First-principles data

At the rev-vdW-DF2 level, an ethylbenzene adlayer on Ru(10-15) (1.35 nm² cell, PhEt: ethylbenzene) (remark: not checked against measurements) shows an average binding energy per adsorbate at 0.7 per nm², with negative meaning bound of -2.69 eV, an average binding energy per adsorbate at 1.5 per nm², with negative meaning bound of -2.60 eV, an average binding energy per adsorbate at 2.2 per nm², with negative meaning bound of -2.30 eV and an average binding energy per adsorbate at 3.0 per nm², with negative meaning bound of -2.07 eV. At the harmonic transition-state theory on r2SCAN+rVV10//rev-vdW-DF2 level, the reaction Mo(CH2CHCH2)Cp(CO)2* → MoCp(CO)2* + CH2CHCH2* on Mo(110) precovered with 1.7 CH2CHCH2 per nm² (1.75 nm² cell) (remark: the same calculation in rev-vdW-DF2 missed its lab check on clean surfaces' barriers; may be too fast, as any rise to the separated fragments isn't counted) shows a log10 of the reactive sticking probability at 300 °C, assuming no blocking by the layer of 0.0. At the DFT (PBEsol) level, a Fe dopant on a B site in BN (space group #216) (charge +1) (remark: from a small supercell, whose images affect the defect strongly) shows an iron–nitrogen distance for the 4 closest nitrogen neighbors of 1.74 Å and a longitudinal force constant ΦL(Fe–N) for the 4 N atoms nearest to Fe of 23.6 eV/Å². According to transition-state theory on rev-vdW-DF2//r2SCAN+rVV10, the ligand transfer F* + SiCl(CH3)3 → Cl* + SiF(CH3)3, which hands Cl to a top Hf atom (originally bonded to 6 F) on HfF4 (100) surface (1.52 nm² cell) (remark: r2SCAN+rVV10 missed its lab check on barriers) has a log10 of the rate constant (s⁻¹) from the adsorbed state at 150 °C of 1.4, a log10 of the rate constant (s⁻¹) from the adsorbed state at 250 °C of 3.5 and a log10 of the rate constant (s⁻¹) from the adsorbed state at 350 °C of 5.0. According to ωB97M-V//ωB97X-D3(BJ), the gas-phase dissociative electron attachment e⁻ + Mg(EtCp)2 → Mg(EtCp)⁻ + EtCp (remark: not checked against measurements) has a thermochemical threshold Eth(0 K) of 2.38 eV. At the rev-vdW-DF2//r2SCAN+rVV10 level, the removal of one surface atom as H2O(g) on initially bare anatase TiO2(101) surface at an adsorbed HF coverage of 5.2 nm⁻² (1.16 nm² cell) (remark: not checked against measurements; an upper bound) shows a ΔE_removal at the most favorable site found, with any ligands drawn from the surface of 1.24 eV. According to HSE06 hybrid DFT, a Si dangling bond (backed by two N and one O) with P in place of the Si near the interface of SiO2 on Si3N4 (0.7 Å into the amorphous Si3N4 from interface 2) (remark: one site in one model) has a total spin moment in charge state 0 of 0.00 μ_B, a minimum bond length at the P atom (P–O bond), charge state 0 of 1.635 Å and an IAO atomic charge of P for the defect in charge state 0 of 1.11 e. According to rev-vdW-DF2//r2SCAN+rVV10, B2H6 on fluorinated m-HfO2(001) (7.6 bridging F/nm²) (coverage 0.95 per nm², reacted: 1 of its B on 1 O, 1 of its B on 1 Hf, 1 of its H on 1 Hf, rearranged, and in the adsorbate 1 B-H bond opened) (remark: not checked against measurements; one of several forms of this termination; the surface is metastable, as it has a lower form; other products may be lower) has a reactive adsorption energy from the gas (negative if exothermic) of -0.71 eV.